DFT results

Formula  Symmetry  Case  Functional  Remark  Result
Ni4Ga3Ge  R3  -  r²SCAN  -  enthalpy of formation -0.4 eV atom⁻¹
DyMgCoNi3  R3m  -  r²SCAN  4f moments left out  maximum local magnetic moment 1.68 μB; saturation magnetisation μ_0M_s 0.32 T; magnitude of the spin polarisation P at the Fermi energy 12 %; E(lowest non-FM order) − E(FM) 106 meV per magnetic atom
Yb8Si11  Imm2  (010) surface  r2SCAN+rVV10  -  surface energy 1.2 J/m²
Ni2Np3B2N3  I4/mmm  -  r²SCAN  -  volume per atom 12 Å³ per atom